[r²SCAN+rVV10] wurtzite-phase AlN(0001) layer between two platinum (111) contacts held at the same potential, 8 cation planes thick, fcc Pt strained to fit the film, abrupt single-domain model, with 1/3 N added for each outermost cation at its top interface, polarized away from the top interface (remark: not checked against measurements): mean out-of-plane polar cation–anion off-centring in the bulk material = 0.59 Å